Formula & Symmetry & Functional & Near-Fermi-level density of states (DOS, window half-width ≈ 0.2 eV) [states/eV per atom] & Hill-averaged shear modulus GH [GPa] & Young's modulus (Voigt–Reuss–Hill average) [GPa] & Elastic constant C11 [GPa] & Elastic constant C12 [GPa] & Elastic constant C13 [GPa] \\
\hline
Zr6CSn & R-3 & HSE06 hybrid DFT & 0.580 & 59.31 & 151.6 & 190.1 & 64.50 & 76.95 \\